{"compound": "Hf9Mo4Fe", "space_group": "P63/mmc", "method": "PBE", "volume [Å³/atom]": 20}